First-principles data

r2SCAN+rVV10 run on Zn_3 cluster on the clean m-HfO2(-111) surface, lowest flat-lying form finished: shortest Zn-Zn distance within the cluster = 2.42 Å, shortest distance to a surface O atom = 1.95 Å, net Bader charge on the cluster = 0.33 e, net Hirshfeld spin moment on the cluster = 0.0 μB, adhesion energy against the free cluster frozen in this shape (positive if bound) = 2.28 eV
DFT (PBEsol) run on cluster of 4 Zn atoms on the clean Ti termination of TiN(111), lowest heaped or upright form (remark: the program warned about an electronic state; the slab's magnetism may be an artefact) finished: shortest Zn-Zn distance within the cluster = 2.49 Å, shortest distance to a surface Ti atom = 2.67 Å, net Bader charge on the cluster = -1.50 e, net Hirshfeld spin moment on the cluster = 0.0 μB, adhesion energy against the free cluster frozen in this shape (positive if bound) = 5.80 eV
r2SCAN+rVV10 run on a 5-atom Zn cluster on bare AlN(10-10), lowest heaped or upright form finished: shortest Zn-Zn distance within the cluster = 2.38 Å, shortest distance to a surface N atom = 2.00 Å, net Bader charge on the cluster = 0.06 e, net Hirshfeld spin moment on the cluster = 0.0 μB, adhesion energy against the free cluster frozen in this shape (positive if bound) = 4.40 eV
r2SCAN+rVV10 run on 6-atom zinc cluster on the (110) surface of tungsten, lowest flat-lying form finished: shortest Zn-Zn distance within the cluster = 2.62 Å, shortest distance to a surface W atom = 2.55 Å, net Bader charge on the cluster = -0.49 e, net Hirshfeld spin moment on the cluster = 0.0 μB, adhesion energy against the free cluster frozen in this shape (positive if bound) = 12.00 eV